First-principles data

Within r2SCAN, an In atom (bonded to 4 O; 3.07 Å from the defect) at an O vacancy holding one H (charge +1; as H on metal; the missing O was bonded to 2 In, 1 Ga and 1 Zn; nearest metals Ga at 1.8 Å, Zn at 2.0 Å, In at 2.5 Å, In at 3.1 Å and In at 3.7 Å) in low-density non-crystalline InGaZnO4 (mass density 5.24 g/cm³) (remark: such values missed their lab check, which had only other elements; a learned potential made the glass) is found to have a ¹¹⁵In NQCC (C_Q) of -177 MHz and a quadrupolar asymmetry of 0.89.